DFT results

Calculations on GeS2 (P41212) with PBEsol yield a lowest optical phonon frequency at Γ (imaginary shown as negative) of 47.90 1/cm, a mean electronic dielectric constant ε∞ of 6.702, an orientationally averaged refractive index in the long-wavelength limit of 2.589 and a linear birefringence (e-ray index minus o-ray index) of -0.069. In the lab, GeS2 (amorphous) shows a refractive index of 2.2 (at 589 nm). With optPBE-vdW, we obtain for SnCd2S2Se (P3m1) a lowest optical phonon frequency at Γ (imaginary shown as negative) of 56.59 1/cm. With HISS, we obtain for SrMgCu2Zn2 (P-3m1) (on the lattice of SrMgAu2Zn2) a lowest optical phonon frequency at Γ (imaginary shown as negative) of 70.58 1/cm. Calculations on Ni5Ti (Cmmm) (-3% uniaxial strain along [001]) with HSE06 yield a lowest optical phonon frequency at Γ (imaginary shown as negative) of 156.7 1/cm. Calculations on ordered AlAs0.25Sb0.75 (P-4m2) (-1% uniaxial strain along [100]) with PBEsol yield a lowest optical phonon frequency at Γ (imaginary shown as negative) of 54.29 1/cm, a direction-averaged lattice contribution to the thermal conductivity at 300 K of 26.20 W/(m·K), an in-plane (⊥ c) lattice thermal conductivity at 300 K of 27.97 W/(m·K), a c-axis component of the lattice thermal conductivity tensor at 300 K of 22.67 W/(m·K) and a mean phonon thermal conductivity κph at 300 K, excluding phonon-isotope scattering of 26.61 W/(m·K). Calculations on GaHgCl4 (P-1) with PET-MAD-S 1.6+D3(BJ) (machine-learned potential) yield a lowest optical phonon frequency at Γ (imaginary shown as negative) of 29.79 1/cm. Calculations on Sb2Se2Te (R-3m) (+1.5% shear strain between [11-20] and [0001]) with HSE06+D3 yield a lowest optical phonon frequency at Γ (imaginary shown as negative) of 44.96 1/cm. Calculations on copper aluminium diselenide (P4_2/m) (+2.25% biaxial strain in the (001) plane, other dimensions held) with HSE06 yield a lowest optical phonon frequency at Γ (imaginary shown as negative) of 58.74 1/cm. With r2SCAN, we obtain for Ba2LuPO6 (Fm-3m) a lowest optical phonon frequency at Γ (imaginary shown as negative) of 140.2 1/cm, a direction-averaged lattice contribution to the thermal conductivity at 300 K of 9.790 W/(m·K) and a mean phonon thermal conductivity κph at 300 K, excluding phonon-isotope scattering of 9.834 W/(m·K). With PET-OMAD-S (machine-learned potential), we obtain for Ba3S2Te (P-3m1) a lowest optical phonon frequency at Γ (imaginary shown as negative) of 59.25 1/cm, a direction-averaged lattice contribution to the thermal conductivity at 300 K of 2.374 W/(m·K), an in-plane (⊥ c) lattice thermal conductivity at 300 K of 2.319 W/(m·K), a c-axis component of the lattice thermal conductivity tensor at 300 K of 2.485 W/(m·K) and a mean phonon thermal conductivity κph at 300 K, excluding phonon-isotope scattering of 2.386 W/(m·K). With BEEF-vdW, we obtain for beta-arsenic tritelluride (R-3m) (+1.6% biaxial strain in the (0001) plane) a lowest optical phonon frequency at Γ (imaginary shown as negative) of -58.29 1/cm. Calculations on β-lutetium pyrosilicate (-1.5% biaxial strain in the (100) plane) with r2SCAN yield a lowest optical phonon frequency at Γ (imaginary shown as negative) of 89.32 1/cm, a mean electronic dielectric constant ε∞ of 3.120 and an orientationally averaged refractive index in the long-wavelength limit of 1.766. In the lab, Lu2Si2O7 (C2/m) shows a refractive index of 1.74 (Ce-doped).